Computed values

RPBE//rev-vdW-DF2 predicts that HI on Ru(0001) with 2.9 preadsorbed CH2CHCH2 per nm² (in-plane cell area 1.02 nm²) (remark: the same calculation in rev-vdW-DF2 missed its lab check on clean surfaces; an adsorbed state may be short-lived) has an adsorption energy relative to that on the clean surface (positive = destabilized) of 0.42 eV.
r2SCAN+rVV10//rev-vdW-DF2 gives adsorbed Si2H6 on Si-terminated Mo3Si(110) carrying 8.9 pre-adsorbed Cl per nm² (in-plane cell area 1.35 nm²) (remark: the same calculation in rev-vdW-DF2 missed its lab check on clean surfaces; an adsorbed state may be short-lived; an adsorbate has partly split; it binds differently on the clean surface) an adsorption energy relative to that on the clean surface (positive = destabilized) of 1.51 eV.
rev-vdW-DF2 predicts that the SiH3SiH2SiH2 adsorbate on the Co/Si-terminated CoSi(100) slab with a pre-existing Si adlayer of 13.7 atoms nm⁻² (in-plane cell area 1.17 nm²) (remark: this method missed its lab check on clean surfaces; an adsorbate has partly split; an adsorbed state may be short-lived; the clean surface was searched harder than the layer) has an adsorption energy relative to that on the clean surface (positive = destabilized) of 2.44 eV.
RPBE//rev-vdW-DF2 gives N2H4 on Mo(110) with 1.7 preadsorbed C6H6 per nm² (in-plane cell area 1.75 nm²) (remark: the same calculation in rev-vdW-DF2 missed its lab check on clean surfaces; the clean surface's cell may differ in width) an adsorption energy relative to that on the clean surface (positive = destabilized) of 0.50 eV.
r2SCAN+rVV10//rev-vdW-DF2 predicts that AlI3/NiAl(110) (Al/Ni termination, acac precoverage 2.4 × 10¹⁴ cm⁻²) (1.64 nm² cell, acac: acetylacetonate) (remark: the same calculation in rev-vdW-DF2 missed its lab check on clean surfaces; it may split as it lands; the clean surface's cell may differ in width) has an adsorption energy relative to that on the clean surface (positive = destabilized) of 0.49 eV.
r2SCAN+rVV10//rev-vdW-DF2 predicts that IrCl3 adsorbed on Si-terminated IrSi(011) (axes b < a < c) precovered with 7.6 CH3 per nm² (1.57 nm² cell) (remark: the same calculation in rev-vdW-DF2 missed its lab check on clean surfaces; the layer rearranges into a higher form than its reference, and a lower one may exist; it may split as it lands; a bond is so stretched that an adsorbate may be little more than its pieces; an adsorbed state may be short-lived) has an adsorption energy relative to that on the clean surface (positive = destabilized) of 2.39 eV.
r2SCAN+rVV10//rev-vdW-DF2 gives CH2(ads) on Ir(111) with an initial acetylacetonate coverage of 3.1 per nm² (1.61 nm² cell, acac: acetylacetonate) (remark: the same calculation in rev-vdW-DF2 missed its lab check on clean surfaces; the layer rearranges into a lower form than its reference; an adsorbed state may be short-lived; the layer has a lower arrangement that the search missed; the search may have missed a lower arrangement of the layer; the clean surface's cell may differ in width) an adsorption energy relative to that on the clean surface (positive = destabilized) of 0.24 eV.
RPBE//rev-vdW-DF2 gives Si3H8 adsorbed on Ni-terminated δ-Ni2Si(100) (axes b < a < c) precovered with 13.4 Si per nm² (1.05 nm² cell) (remark: the same calculation in rev-vdW-DF2 missed its lab check on clean surfaces; an adsorbate has partly split; it may split as it lands; it binds differently on the clean surface) an adsorption energy relative to that on the clean surface (positive = destabilized) of 2.56 eV.
optB88-vdW//rev-vdW-DF2 predicts that SiH3SiHSiH3 adsorbed on Si-terminated tetragonal MoSi2(112) precovered with 3.6 (Cp) per nm² (in-plane cell area 1.65 nm²) (remark: the same calculation in rev-vdW-DF2 missed its lab check on clean surfaces; the layer rearranges into a higher form than its reference, and a lower one may exist; the search may have missed a lower arrangement of the layer; the clean surface's cell may differ in width) has an adsorption energy relative to that on the clean surface (positive = destabilized) of 1.27 eV.
r2SCAN+rVV10//rev-vdW-DF2 predicts that RhF6 adsorbed on Al/Rh-terminated RhAl(110) precovered with 15.8 Rh per nm² (1.01 nm² cell) (remark: the same calculation in rev-vdW-DF2 missed its lab check on clean surfaces; the surface itself rearranges; may include the slab's own magnetism; the program warned about an electronic state; an adsorbed state may be short-lived; it may split as it lands; the clean surface was searched harder than the layer) has an adsorption energy relative to that on the clean surface (positive = destabilized) of 0.88 eV.
RPBE//rev-vdW-DF2 predicts that adsorbed CoH(PF3)4 on Si-terminated CoSi2(111) carrying 6.1 pre-adsorbed Co per nm² (in-plane cell area 1.49 nm²) (remark: the same calculation in rev-vdW-DF2 missed its lab check on clean surfaces; an adsorbed state may be short-lived; it binds differently on the clean surface) has an adsorption energy relative to that on the clean surface (positive = destabilized) of 0.08 eV.
rev-vdW-DF2 gives SiH3CH3(ads) on TiSi2(111) (C54 phase, Si-terminated, precovered with N(CH3)2 at 3.7 × 10¹⁴ cm⁻²) (in-plane cell area 1.36 nm²) (remark: this method missed its lab check on clean surfaces; it binds differently on the clean surface) an adsorption energy relative to that on the clean surface (positive = destabilized) of 0.13 eV.